Simulation summary

compound; space group; system; method; remark; result; measured
Sr2AlNbO6; P4/mmm; on the lattice of Sr2ScNbO6; LAK; -; calculated smallest valence-to-conduction band gap at the same k-point 1.612 eV; -
Mg4N; Pm-3m; -; revPBE; without LO-TO splitting; highest-frequency Γ mode without LO–TO splitting 406 cm⁻¹; -
Ta2Rh; I4/mcm; -; PET-OMAD-S (machine-learned potential); -; K0 219 GPa; -
C11b CuHf2; -; -; vdW-DF-C09; without LO-TO splitting; highest-frequency Γ mode without LO–TO splitting 165 cm⁻¹; -
cubic Ge6Ni7Ti4; Im-3m; -; PBEsol; -; "volumetric mass density 7.776 g/cm^3; ⟨dNN⟩ 2.454 Å; lattice parameter along the a axis 7.625 Å; average first-shell bond length around the Ni site 2.386 Å"; -
PbCaHf2O6; Pmm2; at 6 GPa; PBEsol; -; "lattice parameter along the a axis 4.022 Å; b lattice parameter 5.701 Å; unit-cell parameter c 5.814 Å; volumetric mass density 8.724 g/cm^3; ⟨dNN⟩ 2.067 Å; mean Pb-site bond distance (CN = 12) 2.903 Å"; -
TaVN2; Imm2; -1.5% uniaxial strain along [010]; PBEsol; doubtful; average DOS within approximately ±0.2 eV of the Fermi level 0.106 states/eV per atom; -
SiGe; P3m1; -; LDA; -; calculated E_gap 0.38 eV; Si0.5Ge0.5 (alloy, amorphous): optical gap 1.43 eV (film, hydrogenated a-Si,Ge:H, about 50 at.% Ge, magnetron sputtered, Tauc plot)
Cu4InBi; P-6m2; at 12 GPa; PBE; -; cell volume per atom 15.4 Å³/atom; -
Heusler TiCo2Sn; Fm-3m; +2% uniaxial strain along [110]; PBE; doubtful; "average DOS within approximately ±0.2 eV of the Fermi level 0.314 states/eV per atom; spin polarization ratio near the Fermi energy 68.93 %"; -
rhombohedral AlLa2O6Sc; R-3; +2% biaxial strain in (0001), no Poisson relaxation; PET-OMat-S (machine-learned potential); -; "energy difference ΔE with respect to the unstrained lattice 12.14 meV atom⁻¹; mean biaxial stress (tension positive) 7.517 GPa"; -
Cs2Ni2Cl3I3; Cm; -1% uniaxial strain along [001]; PBE; -; cell volume per atom 34.9 Å³/atom; -
rhombohedral Cd2SeTe; R3m; +2% biaxial strain in (0001), no Poisson relaxation; Stillinger-Weber (force field); without LO-TO splitting; highest-frequency Γ mode without LO–TO splitting 233 cm⁻¹; -
orthorhombic MoTi; Cmmm; -; PBE; without LO-TO splitting; highest-frequency Γ mode without LO–TO splitting 229 cm⁻¹; -
Ca4GeN4; P21/c; -1.5% biaxial strain in the (010) plane; HSE06; -; calculated E_gap 2.50 eV; -
WMoSe4; -; sheet, +0.8% biaxial strain in its plane; optB86b-vdW; -; E_vac − E_CBM 4.05 eV; -